crystal & space group & system & method & result \\
\hline
K2Li3Br5 & C2/m & (010) surface, 4.2 Å film & DFT-PBEsol & electron affinity 1.99 eV \\
ScAsO$_{3}$ & #160 & - & SOGGA11 & mean electron effective mass 2.32 m_e \\
Mg$_{2}$Pt(1 0 1) surface & #140 & 18.9-Å-thick slab & r²SCAN+SOC & surface energy 1.24 J/m2 \\
RhCo$_{6}$Pd & #38 & - & DFT (r2SCAN) & computed band gap 0.00 eV \\
Ir$_{7}$Rh$_{3}$(0 1 0) surface & #12 & 7.6-Å-thick slab & DFT (r2SCAN) & density of states within about 0.2 eV of the Fermi level 1.542 states/eV per atom \\
SrZrPd$_{2}$(1 1 0) surface & #123 & 9.6-Å-thick slab & DFT-PBEsol & density of states within about 0.2 eV of the Fermi level 0.706 states/eV per atom \\
WSTe & - & neutral V$_{\mathrm{S}}$ center in a sheet, 36-site supercell & HISS & computed widest gap near the Fermi level 1.464 eV; computed gap between filled and empty levels 1.464 eV \\
PbCd$_{3}$Se$_{4}$ & #121 & - & SOGGA & volume 30.4 Å³/atom \\